DFT results

Within PBE+D3(BJ), trigonal ordered ZrS$_{0.5}$Se$_{1.5}$ (#156) is found to have a polycrystalline shear modulus in the Voigt-Reuss-Hill approximation of 26.97 GPa, an E$_{Hill}$ of 65.31 GPa, a single-crystal elastic constant C11 of 119.6 GPa, a single-crystal elastic constant C12 of 24.45 GPa, a single-crystal elastic constant C13 of 9.72 GPa and a single-crystal elastic constant C33 of 48.51 GPa.
monoclinic RuRhCoNi (#7) (superlattice, 2/2 stacking) was studied in PET-OMat-S (machine-learned potential), where its polycrystalline shear modulus in the Voigt-Reuss-Hill approximation equals 105.4 GPa, its E$_{Hill}$ equals 272.7 GPa, its Poisson's ratio ν$_{H}$ in the Hill approximation equals 0.293, its v$_{L}$ (polycrystal) equals 5.833 km s⁻¹, its isotropic aggregate V$_{S}$ equals 3.154 km s⁻¹ and its θ$_{D}$ from elastic constants equals 450.4 K.
trigonal HfSeS (#164) (superlattice, 4/4 stacking) was studied in PBE+D3(BJ), where its polycrystalline shear modulus in the Voigt-Reuss-Hill approximation equals 28.07 GPa, its E$_{Hill}$ equals 67.93 GPa, its single-crystal elastic constant C11 equals 132.0 GPa, its single-crystal elastic constant C12 equals 24.66 GPa, its single-crystal elastic constant C13 equals 9.29 GPa and its single-crystal elastic constant C33 equals 47.53 GPa.
tetragonal Y$_{3}$SiGeF (#115) (superlattice, 2/2 stacking) was studied in PET-MAD-S 1.6 (machine-learned potential), where its polycrystalline shear modulus in the Voigt-Reuss-Hill approximation equals 15.55 GPa, its E$_{Hill}$ equals 43.39 GPa, its single-crystal elastic constant C11 equals 92.87 GPa, its single-crystal elastic constant C12 equals 51.94 GPa, its single-crystal elastic constant C13 equals 59.72 GPa and its single-crystal elastic constant C33 equals 96.13 GPa.